[HSE06] orthorhombic FeNi5(010) slab (Cmmm, no. 65), 10.4 Å thick film (remark: doubtful: the run may have ended in a false, metastable or unconverged electronic or spin state): magnetic moment = 1.15 μ_B/atom
[LDA] monoclinic La5Tl3 (C2/c, no. 15): D(E) averaged from about 0.4 eV below to about 0.4 eV above EF = 1.131 states/eV per atom
[GAM] Ta2NbP, (010) film, about 14 Å thick (on the ordered crystal's own axes): vacuum work function = 4.28 eV
[r2SCAN] La6In2N (Fm-3m), (111) surface, 17.5 Å film: vacuum work function = 3.02 eV